We ran r2SCAN meta-GGA on monoclinic CdAg$_2$SiSe$_3$S in Cm, monoclinic (remark: signs depend on the cell's orientation) and found that its second-order non-linear optical coefficient d32 is 15.5 pm/V, its second-order non-linear optical coefficient d11 is -15.2 pm/V, its second-order non-linear optical coefficient d13 is -13.9 pm/V, its second-order non-linear optical coefficient d31 is -13.8 pm/V, its second-order non-linear optical coefficient d12 is -3.29 pm/V and its second-order non-linear optical coefficient d33 is -1.06 pm/V.
We ran r2SCAN meta-GGA on FePS in P21/c and found that its highest phonon frequency ω$_{max}$ is 507 cm^-1, its highest LO phonon frequency at Γ is 507 cm^-1, its phonon band centre is 337 cm^-1, its Θ$_D$ from the first moment of the phonon DOS is 647 K, its largest gap in the vibrational density of states (VDOS) is 0 cm^-1 and its ZPE is 62.7 meV per atom.
We ran r2SCAN meta-GGA on orthorhombic IrPSe in Pca2$_1$, orthorhombic (evaluated at temperature T = 300 K) and found that its phonon frequency below which 50% of the heat is carried for a grain size of 100 nm is 101 cm^-1 and its phonon frequency below which 90% of the heat is carried for a grain size of 100 nm is 159 cm^-1.
When monoclinic CuPSe$_4$ in C2/c, monoclinic is calculated with HSE06 hybrid DFT, the clamped-ion dielectric permittivity ε(∞) is 7.87, the refractive index n is 2.81, the linear birefringence is 1.107, the reflectance in the transparent region below the gap is 0.225 and the electronic polarizability is 26.9 Å³ per formula unit.
We ran r2SCAN meta-GGA on orthorhombic FeCu$_2$SiS$_4$ in Pmn2$_1$, orthorhombic and found that its atomic volume is 18 Å^3/atom.
When pyrite-type SiAs$_2$ in Pa-3, cubic is calculated with HSE06+SOC, the Seebeck coefficient at zero doping and 300 K with 1/τ(E) ∝ DOS(E) is 5 μV K⁻¹, the Seebeck coefficient at zero doping and 600 K with 1/τ(E) ∝ DOS(E) is 3 μV K⁻¹ and the Seebeck coefficient at zero doping and 900 K with 1/τ(E) ∝ DOS(E) is -5 μV K⁻¹.
We ran r²SCAN+U on Mn3Al2Si3O12 in Ia-3d (at 600 K) and found that its Λ$_{median}$ of heat-carrying phonons is 15 nm, its median phonon group velocity (heat-carrying modes) is 4.0 km/s and its median lifetime of the phonons responsible for heat conduction is 3.2 ps.
When electron transport in tetragonal silver copper aluminum sulfide AgCuAl$_2$S$_4$ in I-42m, tetragonal is calculated with HSE06+SOC, the thermoelectric power (TEP) at 600 K with doping of 1e+18 per cubic centimetre is -408 μV K⁻¹, the thermoelectric power (TEP) at 600 K with doping of 1e+19 per cubic centimetre is -218 μV K⁻¹ and the thermoelectric power (TEP) at 600 K with doping of 1e+20 per cubic centimetre is -73 μV K⁻¹.